Computed values

We ran HSE06 on r²SCAN geometries on a Zn atom (bonded to 4 O; 3.61 Å from the defect) at an O vacancy holding one H (charge -1; as H on metal; the missing O was bonded to 1 In, 1 Ga and 1 Zn; nearest metals In at 1.8 Å, Zn at 1.9 Å, Ga at 2.1 Å, In at 2.7 Å and In at 3.5 Å) in non-crystalline InGaZnO₄ (remark: such values missed their lab check; a learned potential made the glass; it may ionize in a larger cell; metals trap two of the electrons, and in HSE06 such forms are almost never as stable as charge +1) and found that its C_Q (e²qQ/h) of ⁶⁷Zn is 20.5 MHz.